Compound  Space group  Functional  DOS at the Fermi level [per eV per atom]
La<sub>4</sub>Bi<sub>2</sub>SbP  P2/m, #10  r2SCAN+rVV10  0.087
SrAg6In2  P4/mmm  DFT (r2SCAN)  0.38
Sr3In6Sn5  Pmmn  DFT (r2SCAN)  0.35
YMg<sub>11</sub>Pt  C2/m, #12  DFT (r2SCAN)  0.49
La5Ni2In  I4/mcm  DFT (r2SCAN)  0.86
Fe<sub>2</sub>Ni<sub>8</sub>As  C2/m, #12  DFT (r2SCAN)  0.74
Ca<sub>3</sub>IrGa<sub>2</sub>  Pnma, #62  DFT (r2SCAN)  0.62
CaAuScSe<sub>3</sub>  P2<sub>1</sub>/m, #11  DFT (r2SCAN)  0.031
Y5In2Te2  Cmce  r2SCAN+rVV10  0.41
CaCrIn5  P4/mmm  DFT (r2SCAN)  0.36
Ni2Rh3Pt3  Pmmm  DFT (r2SCAN)  1.03
CrNi2Ru  Pmmn  DFT (r2SCAN)  1.00